r²SCAN on r²SCAN+rVV10 geometries run on a-Si:H with 10 at.% H (H₁₂Si₁₀₈ model), reaction Si-H + HCl → Si-Cl + H2 of one molecule with one Si-H bond, at one 1.5 Å bond picked for a low product, with the attacked Si bonded to 1 H and 3 Si, and the leaving H to 1 Si (remark: not checked against measurements; a learned potential made the glass; some cells of the glass have a lower form) finished: energy of the pre-reaction complex relative to the gas-phase molecule and the bare glass = 0.45 eV
r²SCAN+rVV10 run on x = 1.5 composition of a-SiOₓ modeled by Si₄₄O₆₆, reaction Si-Si + HCl → Si-Cl + H-Si of one molecule with one Si-Si bond, at one 2.42 Å bond picked for a low product, with the attacked Si bonded to 2 O and 2 Si, and the leaving Si to 2 O and 2 Si at angles of 102°, 111° and 117° to the bond (remark: not checked against measurements; the glass is a bond-switching model) finished: energy of the pre-reaction complex relative to the gas-phase molecule and the bare glass = -0.22 eV
PBE0-D3(BJ) on r²SCAN+rVV10 geometries run on GeS₂ glass, reaction Ge-S + H2S → Ge-SH + H-S of one molecule with one Ge-S bond, at one 2.15 Å bond picked for a low transition state, with the attacked Ge bonded to 3 S, and the leaving S to 2 Ge at an angle of 105° to the bond (remark: not checked against measurements; a learned potential made the glass) finished: energy of the pre-reaction complex relative to the gas-phase molecule and the bare glass = -1.22 eV
r²SCAN on r²SCAN+rVV10 geometries run on GeSe glass, reaction Ge-Ge + NH3 → Ge-NH2 + H-Ge of one molecule with one Ge-Ge bond, at one 2.5 Å bond picked for a low transition state and for a low product, with the attacked Ge bonded to 3 Se and 1 Ge, and the leaving Ge to 4 Ge at angles of 82°, 107° and 112° to the bond (remark: not checked against measurements; a learned potential made the glass) finished: energy of the pre-reaction complex relative to the gas-phase molecule and the bare glass = 0.16 eV
rev-vdW-DF2 on r²SCAN+rVV10 geometries run on Na₂Si₂O₅ glass, reaction Na-O + H2 → Na-H + H-O of one molecule with one Na-O bond, at one 2.24 Å bond picked as typical, with the attacked Na bonded to 5 O, and the leaving O to 1 Si and 3 Na at angles of 86°, 116° and 120° to the bond (remark: not checked against measurements; a learned potential made the glass; other bonds change too; the search is unsure in glasses with a metal; includes a lasting rearrangement of the glass) finished: energy of the pre-reaction complex relative to the gas-phase molecule and the bare glass = 0.77 eV
rev-vdW-DF2 on r²SCAN+rVV10 geometries run on Nb₂O₅ glass, reaction Nb-O + H2 → Nb-H + H-O of one molecule with one Nb-O bond, at one 3.99 Å bond picked for a low transition state, with the attacked Nb bonded to 6 O, and the leaving O to 2 Nb at angles of 55° and 167° to the bond (remark: not checked against measurements; a learned potential made the glass; other bonds change too; the search is unsure in glasses with a metal; counted from a lower form of the glass) finished: energy of the pre-reaction complex relative to the gas-phase molecule and the bare glass = 0.06 eV
r²SCAN+rVV10 run on InGaZnO₄ glass, reaction In-O + H2 → In-H + H-O of one molecule with one In-O bond, at one 2.18 Å bond picked as typical, with the attacked In bonded to 5 O, and the leaving O to 1 Ga, 1 Zn and 1 In at angles of 114° and 126° to the bond (remark: not checked against measurements; a learned potential made the glass; the search is unsure in glasses with a metal) finished: energy of the pre-reaction complex relative to the gas-phase molecule and the bare glass = 1.15 eV
PBE0-D3(BJ) on r²SCAN+rVV10 geometries run on a-SiOCN containing 11 at.% H (Si₄₀O₄₀N₁₈C₁₀H₁₄ cell), reaction Si-N + HBr → Si-Br + H-N of one molecule with one Si-N bond, at one 1.75 Å bond picked for a low transition state and for a low product, with the attacked Si bonded to 2 O and 2 N, and the leaving N to 3 Si at angles of 125° and 126° to the bond (remark: not checked against measurements; the glass is a bond-switching model) finished: energy of the pre-reaction complex relative to the gas-phase molecule and the bare glass = -0.63 eV
r²SCAN+rVV10 run on Y₂Si₂O₇ glass, reaction Si-O + HF → Si-F + H-O of one molecule with one Si-O bond, at one 1.64 Å bond picked as typical, with the attacked Si bonded to 4 O, and the leaving O to 2 Si at an angle of 134° to the bond (remark: not checked against measurements; a learned potential made the glass; other bonds change too; the search is unsure in glasses with a metal) finished: energy of the pre-reaction complex relative to the gas-phase molecule and the bare glass = 0.86 eV
rev-vdW-DF2 on r²SCAN+rVV10 geometries run on borophosphosilicate glass with three B and two P to 14 Si (modelled as Si28B6P4O75), reaction Si-O + HBr → Si-Br + H-O of one molecule with one Si-O bond, at one 1.62 Å bond picked as typical, with the attacked Si bonded to 4 O, and the leaving O to 2 Si at an angle of 142° to the bond (remark: not checked against measurements; the glass is a bond-switching model) finished: energy of the pre-reaction complex relative to the gas-phase molecule and the bare glass = -0.44 eV
r²SCAN+rVV10 run on amorphous Si4O5N2, reaction Si-O + HBr → Si-Br + H-O of one molecule with one Si-O bond, at one 1.66 Å bond picked as typical, with the attacked Si bonded to 3 O and 1 N, and the leaving O to 2 Si at an angle of 93° to the bond (remark: not checked against measurements; a learned potential made the glass) finished: energy of the pre-reaction complex relative to the gas-phase molecule and the bare glass = 1.36 eV
r²SCAN+rVV10 run on a-SiCN:H (21 at.% H, Si₄₆N₃₂C₂₆H₂₈), reaction Si-H + H2 → Si-H + H2 of one molecule with one Si-H bond, at one 1.49 Å bond picked as typical, with the attacked Si bonded to 1 H, 2 N and 1 C, and the leaving H to 1 Si (remark: not checked against measurements; the glass is a bond-switching model; this glass's gap and easiest reactions may be those of defects) finished: energy of the pre-reaction complex relative to the gas-phase molecule and the bare glass = -0.15 eV
r²SCAN+rVV10 run on bridged organosilica glass (SiCOH) with 25% CH₂ and 75% O bridges (simulated as Si₃₂C₁₆O₄₈H₃₂), reaction Si-C + CH3OH → Si-OCH3 + H-C of one molecule with one Si-C bond, at one 1.86 Å bond picked for a low transition state, with the attacked Si bonded to 3 O and 1 C, and the leaving C to 2 H and 2 Si at angles of 110°, 110° and 112° to the bond (remark: not checked against measurements; the glass is a bond-switching model) finished: energy of the pre-reaction complex relative to the gas-phase molecule and the bare glass = -0.52 eV
r²SCAN+rVV10 run on glassy SiO₂ of low density, reaction Si-O + NH3 → Si-NH2 + H-O of one molecule with one Si-O bond, at one 1.63 Å bond picked as typical, with the attacked Si bonded to 4 O, and the leaving O to 2 Si at an angle of 127° to the bond (remark: not checked against measurements; the glass is a bond-switching model; other bonds change too) finished: energy of the pre-reaction complex relative to the gas-phase molecule and the bare glass = -0.54 eV
r²SCAN on r²SCAN+rVV10 geometries run on amorphous SnO2, reaction Sn-O + H2O → Sn-OH + H-O of one molecule with one Sn-O bond, at one 2.05 Å bond picked as typical, with the attacked Sn bonded to 6 O, and the leaving O to 3 Sn at angles of 102° and 130° to the bond (remark: not checked against measurements; a learned potential made the glass; other bonds change too; the search is unsure in glasses with a metal; includes a lasting rearrangement of the glass) finished: energy of the pre-reaction complex relative to the gas-phase molecule and the bare glass = 1.58 eV
r²SCAN+rVV10 run on Ga₂O₃ glass, reaction Ga-O + H2 → Ga-H + H-O of one molecule with one Ga-O bond, at one 1.87 Å bond picked as typical, with the attacked Ga bonded to 4 O, and the leaving O to 3 Ga at angles of 111° and 121° to the bond (remark: not checked against measurements; a learned potential made the glass; other bonds change too; the search is unsure in glasses with a metal) finished: energy of the pre-reaction complex relative to the gas-phase molecule and the bare glass = 1.00 eV
rev-vdW-DF2 on r²SCAN+rVV10 geometries run on silicon-rich hydrogenated amorphous silicon nitride (SiN:H) with 13% H (modelled as Si52N56H16), reaction Si-H + HCl → Si-Cl + H2 of one molecule with one Si-H bond, at one 1.49 Å bond picked as typical, with the attacked Si bonded to 1 H, 1 N and 2 Si, and the leaving H to 1 Si (remark: not checked against measurements; the glass is a bond-switching model) finished: energy of the pre-reaction complex relative to the gas-phase molecule and the bare glass = -0.07 eV
rev-vdW-DF2 on r²SCAN+rVV10 geometries run on As₂Se₃ glass, reaction As-As + HF → As-F + H-As of one molecule with one As-As bond, at one 2.57 Å bond picked for a low transition state, with the attacked As bonded to 2 Se and 1 As, and the leaving As to 2 Se and 1 As at angles of 93° and 104° to the bond (remark: not checked against measurements; a learned potential made the glass) finished: energy of the pre-reaction complex relative to the gas-phase molecule and the bare glass = -0.31 eV
rev-vdW-DF2 on r²SCAN+rVV10 geometries run on amorphous LaAlO3, reaction Al-O + CH3OH → Al-OCH3 + H-O of one molecule with one Al-O bond, at one 1.78 Å bond picked for a low transition state and for a low product, with the attacked Al bonded to 4 O, and the leaving O to 3 Al and 1 La at angles of 91°, 92° and 175° to the bond (remark: not checked against measurements; a learned potential made the glass; the search is unsure in glasses with a metal) finished: energy of the pre-reaction complex relative to the gas-phase molecule and the bare glass = 0.29 eV